Simulation summary

compound & symmetry & case & theory & remark & result \\
\hline
HfTiSi4 & Amm2 & Ga substituting for Si (site 3 of 4), 5% Ga & GGA-PBEsol & - & density of states within about 0.4 eV of the Fermi level 0.251 states/eV per atom \\
SnWO4 & I41md & (110) surface, 9.5 Å film & r²SCAN & - & mean distance to the nearest neighbour 1.861 Å; distance between the film's outermost nuclei 9.495 Å; shortest distance between two atoms 1.718 Å \\
trigonal ZnCdSSe & P3m1 & point defect Bi_Se (next to 3 Cd and 1 Zn), 1 in 8 & GGA-PBEsol & doubtful: the moment doesn't fit the electron count, so bands are partly filled on this k-mesh & net spin moment of the cell 0.663 μB; largest spin moment on one atom 0.309 μB \\
hexagonal MoSeTe & P6_3mc & point defect V_Mo^0, 24-atom cell & rev-vdW-DF2 & - & mean outward shift of the defect site's first shell of neighbours -0.068 Å; largest shift of a host atom 0.133 Å \\
Cd3SeTe2 & Imm2 & (010) surface, 13.8 Å film & HSE06@PBE & - & theoretical band gap 1.70 eV \\
WMo2 & Cmmm & (010) surface, 6.6 Å film & GGA-PBEsol & - & density of states within about 0.2 eV of the Fermi level 0.818 states/eV per atom \\
MgSc3 & Imm2 & - & GGA-PBEsol & - & density 2.845 g/cm³; mean distance to the nearest neighbour 3.152 Å; lattice constant a 3.241 Å; lattice constant b 10.41 Å; lattice constant c 5.506 Å; mean distance from Sc to its 12 nearest neighbours 3.205 Å \\
rhombohedral molybdenum diselenide & - & 2D sheet, 2 layers & rVV10 & - & hole mass (harmonic mean over directions) 1.299 m_e \\